First-principles data

Within DFT (PBEsol), a PdHfO$_3$(11$\bar{2}$0) slab [R$\bar{3}$, No. 148] (5.5 Å thick layer) (remark: doubtful: it includes the strain energy of another functional's geometry) is found to have a surface energy of 0.5 J m-2. Within MACE-MPA-0 (machine-learned potential), a ZrTiN$_2$(110) slab [P4/mmm, No. 123] (6.6 Å thick layer) is found to have a surface energy of 1.3 J m-2. a SnGe$_2$S$_3$(11$\bar{2}$0) slab [P3m1, No. 156] (3.8 Å thick layer) was studied in DFT (PBE) (remark: doubtful: it includes the strain energy of another functional's geometry), where its surface energy equals 0.0 J m-2. Within MACE-MPA-0 (machine-learned potential), an InGa$_2$As$_3$(11$\bar{2}$0) slab [P3m1, No. 156] (8.4 Å thick layer) is found to have a surface energy of 0.5 J m-2. Within r2SCAN meta-GGA, the (11-20) surface of Cd5S3SeTe [R3m] (8.5 Å film) (remark: doubtful: it includes the strain energy of another functional's geometry) is found to have a surface energy of 0.3 J m-2. Experiment gives the (110) surface of GaP (F-43m) a surface energy of 1.5 J/m² (single crystal, (110) face, indentation bend fracture). Within WC, a zinc-blende gallium phosphide(110) slab [F$\bar{4}$3m, No. 216] (7.8 Å thick layer) (remark: doubtful: it includes the strain energy of another functional's geometry) is found to have a surface energy of 0.9 J m-2. The (11-20) surface of InGa3As2Sb2 [P3m1] (10.7 Å film) was studied in DFT (PBEsol) (remark: doubtful: it includes the strain energy of another functional's geometry), where its surface energy equals 0.4 J m-2. Measurements on the (001) surface of KCl (Fm-3m) find a surface energy of 0.11 J/m² ((001) face, extrapolated to 0 K, cleavage or contact angle). Within r2SCAN meta-GGA, a B1 potassium chloride(001) slab (12.5 Å thick layer) (remark: doubtful: it includes the strain energy of another functional's geometry) is found to have a surface energy of 0.1 J m-2.